{"formula": "rhombohedral In2NSb", "sg": "R3m, No. 160", "case": "constrained to the In2NAs lattice", "xc": "GGA-PBEsol", "resistivity times mean free path, ρλ (along c) [10⁻¹⁶ Ω m²]": 36.81}
{"formula": "hexagonal tungsten carbide", "sg": "P-6m2, No. 187", "case": "under 2.5 GPa pressure", "xc": "GGA-PBEsol", "resistivity times mean free path, ρλ (along c) [10⁻¹⁶ Ω m²]": 27.63}
{"formula": "HfTaVC2", "sg": "R3m", "xc": "GGA-PBEsol", "resistivity times mean free path, ρλ (along c) [10⁻¹⁶ Ω m²]": 22.09}
{"formula": "tetragonal TiIn2", "sg": "I4/mmm, No. 139", "xc": "r²SCAN", "resistivity times mean free path, ρλ (along c) [10⁻¹⁶ Ω m²]": 25.65}
{"formula": "Mo2TaC2N", "sg": "P-3m1", "case": "on the lattice of Hf2TaC2N", "xc": "r²SCAN", "resistivity times mean free path, ρλ (along c) [10⁻¹⁶ Ω m²]": 14.90}
{"formula": "cubic MgCNi3", "sg": "Pm-3m, No. 221", "case": "-2.4% (001) biaxial strain", "xc": "GGA-PBEsol", "resistivity times mean free path, ρλ (along c) [10⁻¹⁶ Ω m²]": 10.34, "energy relative to the unstrained cell [meV/atom]": 16.05, "mean in-plane stress, positive in tension [GPa]": -10.61}
{"formula": "tetragonal LaCu2Si2", "sg": "I4/mmm, No. 139", "xc": "r²SCAN", "resistivity times mean free path, ρλ (along c) [10⁻¹⁶ Ω m²]": 14.00}
{"formula": "Ta2NbN3", "sg": "P-62m", "xc": "r²SCAN", "resistivity times mean free path, ρλ (along c) [10⁻¹⁶ Ω m²]": 37.24}
{"formula": "AlB2-type hafnium diboride", "sg": "P6/mmm, No. 191", "xc": "r²SCAN", "resistivity times mean free path, ρλ (along c) [10⁻¹⁶ Ω m²]": 23.61}
{"formula": "trigonal Pt2Al3", "sg": "P-3m1, No. 164", "case": "+1% strain along [0001], no Poisson relaxation", "xc": "r²SCAN", "resistivity times mean free path, ρλ (along c) [10⁻¹⁶ Ω m²]": 28.48, "energy relative to the unstrained cell [meV/atom]": 1.565, "uniaxial stress, positive in tension [GPa]": 3.077}
{"formula": "AlB2", "sg": "P6/mmm", "xc": "GGA-PBEsol", "resistivity times mean free path, ρλ (along c) [10⁻¹⁶ Ω m²]": 6.737}
{"formula": "β-molybdenum diboride", "sg": "R-3m, No. 166", "case": "+1.5% (0001) biaxial strain", "xc": "GGA-PBEsol", "resistivity times mean free path, ρλ (along c) [10⁻¹⁶ Ω m²]": 7.059, "energy relative to the unstrained cell [meV/atom]": 7.887, "mean in-plane stress, positive in tension [GPa]": 8.971}
{"formula": "α-ThSi2-type lanthanum disilicide", "sg": "I41/amd, No. 141", "case": "constrained to the SrSi2 lattice", "xc": "r²SCAN", "resistivity times mean free path, ρλ (along c) [10⁻¹⁶ Ω m²]": 16.78}
{"formula": "trigonal TaVSi", "sg": "P3m1, No. 156", "xc": "GGA-PBEsol", "resistivity times mean free path, ρλ (along c) [10⁻¹⁶ Ω m²]": 16.39}
{"formula": "tetragonal WMoN", "sg": "I-4m2, No. 119", "xc": "GGA-PBEsol", "resistivity times mean free path, ρλ (along c) [10⁻¹⁶ Ω m²]": 10.43}
{"formula": "rutile-type iridium oxide", "case": "+1.2% (001) biaxial strain", "xc": "GGA-PBEsol", "resistivity times mean free path, ρλ (along c) [10⁻¹⁶ Ω m²]": 15.91, "energy relative to the unstrained cell [meV/atom]": 4.386, "mean in-plane stress, positive in tension [GPa]": 5.371}